intermediate in the aqueous cleavage of the Si-O bond of Si(CH3)(OH)2-OSiH3 (a cluster model of a low-k organosilicate) by acid hydrolysis with H3O⁺, 6 further explicit waters, etchant at 1 mol/L, associative path; at this point: adduct by B3LYP-D4/C-PCM → length of the Si–O bond to the leaving group 1.956 Å
fourth transition state in the aqueous cleavage of the Si-O bond of SiF3-OZr(OH)3 (a cluster model of a silicate of Zr) by HF with H3O⁺, 3 further explicit waters, etchant at 1 mol/L, its parts already together, associative path; at this point: Si-O breaks and H transfer by B3LYP-D4/C-PCM → length of the Si–O bond to the leaving group 2.697 Å, magnitude of the imaginary frequency ν‡ 70 cm⁻¹
second intermediate in Si–O bond cleavage of Si(OH)2F-OSiH3 (SiO2 cluster model) by HF in water, 4 further explicit waters, etchant at 1 mol/L, associative path; at this point: adduct by B3LYP-D4/C-PCM → length of the Si–O bond to the leaving group 1.921 Å
second transition state in the aqueous cleavage of the Si-O bond of Si(OH)3-OH by water (helped by H2PO4⁻), 3 further explicit waters, etchant at 1 mol/L, associative path; at this point: H transfer by B3LYP-D4/C-PCM → length of the Si–O bond to the leaving group 1.801 Å, magnitude of the imaginary frequency ν‡ 319 cm⁻¹
first transition state in the aqueous cleavage of the Si-O bond of Si(OH)2-O in the ring Si(OH)2O(SiH2O)3 (a cluster model of SiO2) by OH⁻ with N(CH3)4⁺, 3 further explicit waters, etchant at 1 mol/L, its parts already together, associative path; at this point: Si-O forms and H transfer by B3LYP-D4/C-PCM → length of the Si–O bond to the leaving group 1.673 Å, magnitude of the imaginary frequency ν‡ 169 cm⁻¹, d(Si–O) of the forming bond 2.448 Å, bond angle between the attacking and departing groups 175 deg
transition state for conversion of SiH3OCH3 and H2 into SiH4 and CH3OH by homogeneous vapor-phase protonolysis, singlet pathway by ωB97X-D3(BJ) → Si-O distance (breaking bond) 1.85 Å, order of the breaking silicon-oxygen bond from Mayer analysis 0.62, breaking H–H bond length 1.16 Å, Mayer bond order of the scissile H–H bond 0.36, bond-forming Si···H distance 1.77 Å, Si–H Mayer bond order (forming bond) 0.57
third transition state in the aqueous cleavage of the Si-O bond of Si(OH)3-OB(OH)3⁻ (a cluster model of borosilicate glass) by F⁻ with NH4⁺, 3 further explicit waters, etchant at 1 mol/L, its parts already together, associative path; at this point: Si-O breaks by B3LYP-D4/C-PCM → length of the Si–O bond to the leaving group 2.254 Å, magnitude of the imaginary frequency ν‡ 139 cm⁻¹
first transition structure for hydrolytic scission of the Si-O bond of Si(OH)2F-OSiH3, a molecular model of SiO2, in water, 6 further explicit waters, in pure water, associative path; at this point: Si-O forms by B3LYP-D4/C-PCM → length of the Si–O bond to the leaving group 1.629 Å, magnitude of the imaginary frequency ν‡ 126 cm⁻¹, d(Si–O) of the forming bond 2.220 Å, bond angle between the attacking and departing groups 83 deg
second intermediate in the aqueous cleavage of the Si-O bond of SiF3-OHf(OH)3 (a cluster model of a silicate of Hf) by water (helped by H3PO4), 3 further explicit waters, etchant at 1 mol/L, associative path; at this point: adduct by B3LYP-D4/C-PCM → length of the Si–O bond to the leaving group 1.695 Å
the third transition state in the aqueous cleavage of the Si-O bond of Si(CH2OH)(OH)2-OSiH3 (a cluster model of a low-k film or a silane's monolayer) by HF with H3O⁺, 3 further explicit waters, etchant at 1 mol/L, its parts already together, associative path; at this point: Si-O breaks by B3LYP-D4/C-PCM → length of the Si–O bond to the leaving group 2.423 Å, magnitude of the imaginary frequency ν‡ 39 cm⁻¹
first transition state in the aqueous cleavage of the Si-O bond of Si(OSiH3)2(O⁻)-OSiH3 (a cluster model of SiO2 in an alkali) by acid hydrolysis with H3O⁺, 3 further explicit waters, etchant at 1 mol/L, associative path; at this point: Si-O forms by B3LYP-D4/C-PCM → length of the Si–O bond to the leaving group 1.647 Å, magnitude of the imaginary frequency ν‡ 84 cm⁻¹, d(Si–O) of the forming bond 2.236 Å, bond angle between the attacking and departing groups 80 deg
first intermediate in the aqueous cleavage of the Si-O bond of Si(OH)3-OSn(OH)3 (a cluster model of a silicate of Sn) by water, 3 further explicit waters, in pure water, associative path; at this point: adduct by B3LYP-D4/C-PCM → length of the Si–O bond to the leaving group 1.761 Å
third transition state in the aqueous cleavage of the Si-O bond of SiF3-OAl(OH)2(H2O) (a cluster model of a silicate of Al) by water (helped by H3PO4), 3 further explicit waters, etchant at 1 mol/L, associative path; at this point: H transfer by B3LYP-D4/C-PCM → length of the Si–O bond to the leaving group 1.795 Å, magnitude of the imaginary frequency ν‡ 680 cm⁻¹